DFT results

Formula; System; Method; Remark; Fragmentation energy at 0 K [eV]
the gas-phase dissociation AlMe3(py)⁺ → AlMe3 + pyridine⁺; py: pyridine; ωB97M-V//ωB97X-D3(BJ); not checked against measurements; 2.64
loss of Cl⁻ from gaseous TiClBr⁻ to give TiBr; -; ωB97M-V//ωB97X-D3(BJ); "not checked against measurements; a ground state's spin is unsure; the ion may have a lower form"; 2.75
the gas-phase dissociation Ru(CO)(PH3)⁺ → Ru(PH3)⁺ + CO; -; ωB97M-V//ωB97X-D3(BJ); not checked against measurements; 1.62
the gas-phase dissociation InMe(NCO)⁻ → In(NCO) + CH3⁻; -; ωB97M-V//ωB97X-D3(BJ); not checked against measurements; 2.85